Calculated properties

Calculations on AlLiH4(110) surface (P-43m, no. 215) (14.2 Å thick film) with r²SCAN yield a calculated band gap of 3.99 eV.

With revPBE, we obtain for the point defect Pb_Ga in Ga2PdLi (Fm-3m, no. 225) (1 out of 16) (remark: doubtful: it includes the strain energy of another functional's geometry) a substitution energy of 1.07 eV.

With PBEsol+D3, we obtain for the (11-20) surface of Cd2PI (P3m1) (8.7 Å film) (remark: doubtful: it includes the strain energy of another functional's geometry) a surface energy of 0.38 J/m2.

With PET-OMat-S (machine-learned potential), we obtain for Fe2Mn(001) surface (Fmmm, no. 69) (18.1 Å thick film) a surface energy of 2.49 J/m2.